formula; system; theory; remark; initial-state chemical shift of the In 1s binding energy from its mean in the defect-free film [eV]; initial-state In 1s core-level shift (CLS) from the same atom's binding energy in the pristine structure [eV]
amorphous InGaZnO4 (cooled at 270 K/ps); "In atom (bonded to 7 O; 3.67 Å from the defect) at an O vacancy holding one H (charge -1; as H on metal; the missing O was bonded to 1 In, 1 Ga and 1 Zn; nearest metals Zn at 1.6 Å, In at 2.0 Å, Ga at 2.5 Å, Zn at 3.1 Å and Zn at 3.5 Å)"; DFT-r2SCAN; "not checked against measurements; a learned potential made the glass; it may ionize in a larger cell; metals trap two of the electrons, and in HSE06 such forms are almost never as stable as charge +1; includes a lasting rearrangement of the glass; without the cell's charged background, about 0.2 eV higher per unit of positive charge; with the core hole its sign may differ"; 0.02; 0.17